## bulk SiGe (F-43m) in which 1.56% of the silicon sites are occupied by lead (impurity density 3.7×10²⁰ cm⁻³), ordered alloy phase, periodic dopants in the neutral charge state, undoped r2SCAN lattice vectors, spin-orbit effects omitted
r²SCAN results
remark: not checked against measurements
energy separation of the L valley from the lowest conduction band minimum in the undoped crystal: 0.421 eV
doping-induced shift of the L valley relative to the conduction band edge: -0.013 eV

## Be-doped GaP (F-43m, 6.25% of Ga sites substituted, 1.5×10²¹ cm⁻³), periodically repeated neutral dopants, lattice constants fixed at the undoped r2SCAN values, no SOC
LAK on r²SCAN geometries results
remark: not checked against measurements
energy separation of the L valley from the lowest conduction band minimum in the undoped crystal: 0.234 eV
doping-induced shift of the L valley relative to the conduction band edge: -0.009 eV
energy separation of the Γ valley from the lowest conduction band minimum in the undoped crystal: 0.657 eV
Gamma-valley energy shift with respect to the CB edge due to doping: -0.004 eV

## O-doped GaP (F-43m, 6.25% of P sites substituted, 1.5×10²¹ cm⁻³), periodically repeated neutral dopants, lattice constants fixed at the undoped r2SCAN values, no SOC
HSE06 on r²SCAN geometries results
remark: not checked against measurements
energy separation of the L valley from the lowest conduction band minimum in the undoped crystal: 0.238 eV
energy separation of the Γ valley from the lowest conduction band minimum in the undoped crystal: 0.505 eV

## GaP:Sc (F-43m, N_Sc = 7.7×10²⁰ cm⁻³, 3.12% of Ga sites), periodically repeated neutral dopants, lattice constants fixed at the undoped r2SCAN values, no SOC
LAK on r²SCAN geometries results
remark: not checked against measurements
energy separation of the L valley from the lowest conduction band minimum in the undoped crystal: 0.230 eV
doping-induced shift of the L valley relative to the conduction band edge: 0.161 eV
energy separation of the Γ valley from the lowest conduction band minimum in the undoped crystal: 0.665 eV
Gamma-valley energy shift with respect to the CB edge due to doping: 0.155 eV